Computed values

alpha′-FeCo | DFT-PBE | mean density of states in a window of roughly ±0.2 eV centred on EF 0.719 states/eV per atom | average vF 3.431 10⁵ m/s | spin polarisation in the vicinity of the Fermi level -61.62 % | largest atomic spin magnetic moment 2.769 μ_B [experiment: ordered moment 2.8 μB (for Fe, ordered alloy, approximate, neutron diffraction and magnetization)]
Fe2AgCo in Cmmm | DFT-PBEsol | mean density of states in a window of roughly ±0.2 eV centred on EF 0.576 states/eV per atom | spin polarisation in the vicinity of the Fermi level -45.38 % | largest atomic spin magnetic moment 2.725 μ_B
WMo in P21/m | DFT-PBEsol | mean density of states in a window of roughly ±0.2 eV centred on EF 0.516 states/eV per atom | average vF 7.386 10⁵ m/s | free-carrier plasma energy averaged over all directions 8.081 eV | ρ × λ (directional average) 6.904 10⁻¹⁶ Ω m²
LaZn₃PAs₂ in P-6m2, No. 187 | DFT (LDA) (remark: doubtful) | mean density of states in a window of roughly ±0.2 eV centred on EF 0.026 states/eV per atom